Calculated properties

layered hexagonal Al0.75Sc0.25N doped with 12.5 cat% Gd, held flat, unstressed, disorder represented by a single Al30Sc12Gd6N48 quasirandom cell
functional: r²SCAN+rVV10
volume/cation: 23.23 Å3
c-to-a ratio: 1.262

free-standing (011) slab of polar orthorhombic (Pca21) Hf0.5Zr0.5O2 with 8 cation layers, polar c axis, layer-by-layer Hf/Zr ordering, 5 adsorbed H2O per face per 37 Å² surface unit cell
functional: r²SCAN+rVV10
remark: not checked against measurements
average bond length in cation layer 7 from the positive polar surface: 2.129 Å
average bond length in cation layer 8 from the positive polar surface: 2.126 Å